MnFe2Si [Fm-3m] (+1.5% uniaxial strain along [001]) was studied in DFT-r2SCAN, where its lowest optical phonon frequency at Γ (imaginary shown as negative) equals 259.4 cm⁻¹.
Within DFT-PBEsol, SrCaMgBiSb [Cmc21] is found to have a lowest optical phonon frequency at Γ (imaginary shown as negative) of 46.11 cm⁻¹, a directionally averaged lattice thermal conductivity κ_L at 300 K of 1.522 W/m-K and a mean κ_lat of the monoisotopic crystal at T = 300 K of 1.538 W/m-K.
Al3As5B2 [Imm2, No. 44] was studied in PET-OMat-S (machine-learned potential), where its lowest optical phonon frequency at Γ (imaginary shown as negative) equals 69.55 cm⁻¹, its directionally averaged lattice thermal conductivity κ_L at 300 K equals 35.55 W/m-K and its mean κ_lat of the monoisotopic crystal at T = 300 K equals 35.74 W/m-K.
CSe2TaTi [P3m1, No. 156] was studied in rVV10, where its lowest optical phonon frequency at Γ (imaginary shown as negative) equals 92.94 cm⁻¹.
InO3Sb [R3m, No. 160] (1.5 GPa) was studied in SG4, where its lowest optical phonon frequency at Γ (imaginary shown as negative) equals 122.2 cm⁻¹, its average electronic part of the relative permittivity equals 4.508, its mean long-wavelength refractive index equals 2.123 and its birefringence Δn (n_e − n_o) equals -0.083.
Sn2HfO4 [P42/mbc] (on the lattice of Sn2TiO4) was studied in DFT-PBEsol, where its lowest optical phonon frequency at Γ (imaginary shown as negative) equals -27.52 cm⁻¹.
Within SevenNet-l3i5 (machine-learned potential), Sr2RhGaN [P4/mmm] is found to have a lowest optical phonon frequency at Γ (imaginary shown as negative) of 46.94 cm⁻¹.
As5In6P [C222, No. 21] was studied in PET-OMAD-S (machine-learned potential), where its lowest optical phonon frequency at Γ (imaginary shown as negative) equals 50.02 cm⁻¹, its directionally averaged lattice thermal conductivity κ_L at 300 K equals 17.41 W/m-K and its mean κ_lat of the monoisotopic crystal at T = 300 K equals 17.44 W/m-K.